DFT results

| crystal | symmetry | theory | remark | result |
|---|---|---|---|---|
| CaSiSr | P4_2/mmc, tetragonal | DFT-PBEsol | without LO-TO splitting | maximum zone-center phonon frequency (no LO-TO splitting) 226 cm-1 |
| ordered Ba0.25Sr0.75Sn0.25Ge0.75 | Pmm2, orthorhombic | DFT-r2SCAN | - | enthalpy of formation -0.72 eV atom⁻¹ |